## Rb6Ba14P6SI14 [P-3]
diffusion Monte Carlo on cohesion (with LDA's fixed nodes) results
cohesive energy by diffusion Monte Carlo: 3.54 eV per atom

## N5 Ta2 V1 [P1̄]
DFT-r2SCAN results
density: 8.27 g/cm³
energy above competing phases: 195 meV/atom
cohesive energy: 6.56 eV/atom